defect-free single crystal of body-centered cubic Mo, mode I loading normal to (431) at 0 K, fixed cross-section, no shear, slip suppressed by the minimum cell size, tension positive
functional: DFT-r2SCAN
stress along the loading direction at 0% strain: -0.1 GPa
stress along the loading direction at 3% strain: 11.5 GPa
stress along the loading direction at 6% strain: 20.9 GPa
stress along the loading direction at 9% strain: 28.3 GPa
stress along the loading direction at 12% strain: 33.8 GPa
stress along the loading direction at 15% strain: 37.8 GPa

a perfect crystal of fcc Cu, pulled normal to (22-1) at 0 K with the lateral lattice held and no shear, in its smallest cell, which allows no slip, tension positive
functional: DFT-PBEsol
stress along the loading direction at 30% strain: 23.7 GPa
stress along the loading direction at 33% strain: 23.1 GPa

clean Σ9 (221)[1-10] symmetric tilt boundary of fcc Ir, tension along z (GB normal) at 0 K, εxx = εyy = 0, 76-site bicrystal, min. width 5.4 Å, inter-GB distance 13 Å, ENCUT = 450 eV, εzz referred to the pure bicrystal length, σzz > 0 for tension
functional: DFT-r2SCAN
stress along the loading direction at 0% strain: -0.2 GPa
stress along the loading direction at 3% strain: 15.3 GPa
stress along the loading direction at 6% strain: 26.9 GPa
stress along the loading direction at 9% strain: 33.0 GPa

Σ3 (111)[1-10] symmetric tilt grain boundary in CsCl-type RuAl, tension along z (GB normal) at 0 K, εxx = εyy = 0, 28-site bicrystal, min. width 4.2 Å, inter-GB distance 12 Å, ENCUT = 450 eV, εzz referred to the pure bicrystal length, σzz > 0 for tension
functional: DFT-r2SCAN
remark: not fully relaxed
stress along the loading direction at 17.25% strain: 19.1 GPa
stress along the loading direction at 18% strain: 18.3 GPa